First-principles data

formula, symmetry, functional, magnetic moment per atom [μB per atom]
Zr₅Nb₇N₃, No. 123, r²SCAN, 0.00
K₂Ga₃Te₄, No. 12, r2SCAN+rVV10, 0.00
BaTh₂Se₅, No. 26, r2SCAN+rVV10, 0.00
TlTeS2, C2/m, GGA-PBE, 0.00
EuIr₂, No. 227, GGA-PBE, 2.08
Cu2B3S4, R3m, GGA-PBE, 0.00
CoCl₂, No. 137, r2SCAN+rVV10, 0.00
ordered Cs₀.₅K₀.₅, No. 63, GGA-PBE, 0.00
Ti₃Al, No. 225, r²SCAN, 0.61
CrHf(BO₃)₂, No. 2, GGA-PBE, 0.00
Ba(BrO₃)₂, No. 15, GGA-PBE, 0.00
Li₃Sc₃Ni₂Ge₃, No. 156, GGA-PBE, 0.00